Task: estimate the HISS+SOC result for NbNaO2 (space group P-6m2).
Answer: calculated E_g 2.5 eV

Task: estimate the LDA+U result for CdNi3O4 (space group Pm-3n).
Answer: calculated E_g 1.4 eV